## bare Si(001)-2×1, band of the Si-H stretch of SiH bonded to three Si (one mode per cell) at the reacting site after the step Ge2H6(g) → Ge2H5* + H* (at neighbouring atoms of two dimers in one row (bare Si and bare Si)), lateral cell size 2.4 nm²
DFT (PBEsol) results
remark: the product may have lower forms
mean bond length ⟨r⟩ of the stretching bonds: 1.510 Å

## amorphous SiO₂ with a surface OH density of 4.1 nm⁻², band of the antisymmetric C-H stretch of CH3 bonded to C (2 modes per cell) at the reacting site after the step O-H* + Si(nPr)(OMe)3 → O-Si(nPr)(OMe)2* + MeOH, lateral cell size 1.5 nm²
r²SCAN+rVV10 results
remark: one small patch, and a learned potential made the glass; the product may have lower forms
mean bond length ⟨r⟩ of the stretching bonds: 1.093 Å
longitudinal Cartesian force constant between the bonded atoms: 29.7 eV/Å²

## β-Si₃N₄(0001) with NH₂ and NH coverages of 6.0 and 6.0 nm⁻², band of the symmetric C-H stretch of CH3 bonded to C (mixed with the symmetric C-H stretch of CH2 bonded to two C; one mode per cell) at the reacting site after the step N-H* + Si(nPr)Cl3 → N-Si(nPr)Cl2* + HCl, lateral cell size 1.5 nm²
DFT (PBEsol) results
remark: the product may have lower forms
mean bond length ⟨r⟩ of the stretching bonds: 1.104 Å

## hydroxylated monoclinic HfO₂(-111) slab carrying 2.3 bridging and 2.3 terminal OH groups per square nanometer, band of the antisymmetric Hf-O stretch of O bonded to three Hf (mixed with the antisymmetric Hf-O stretch of O bonded to two Hf; one mode per cell) at the reacting site after the step O-H* + O-HfCl3* → (O)2HfCl2* + HCl (earlier: HfCl4 binds at O-H and loses Cl as HCl), lateral cell size 1.3 nm²
r²SCAN+rVV10 results
remark: the product may have lower forms
mean bond length ⟨r⟩ of the stretching bonds: 1.949 Å
longitudinal Cartesian force constant between the bonded atoms: 19.4 eV/Å²

## hydroxylated α-Al₂O₃(0001) slab bearing 15.3 bridging OH per square nanometer of surface, band of the O-H stretch of OH bonded to two Al (the higher in wavenumber of 2 such; 3 modes per cell) at the reacting site before the step O-H* + SiMe3Cl → O-SiMe3* + HCl, lateral cell size 1.4 nm²
rev-vdW-DF2 results
mean bond length ⟨r⟩ of the stretching bonds: 0.968 Å